{"compound": "C2NbTi", "space_group": "P4/mmm", "system": "superlattice with a 1 + 1 repeat", "method": "r²SCAN", "DOS near E_F (about ±0.4 eV) [states/eV per atom]": 0.300, "direction-averaged Drude plasma frequency [eV]": 6.046, "Drude plasma frequency for light polarized in the basal plane [eV]": 6.000, "c-axis unscreened plasma energy [eV]": 6.137, "directionally averaged resistivity–mean free path product [10⁻¹⁶ Ω m²]": 9.739, "ρλ perpendicular to the c-axis [10⁻¹⁶ Ω m²]": 9.798}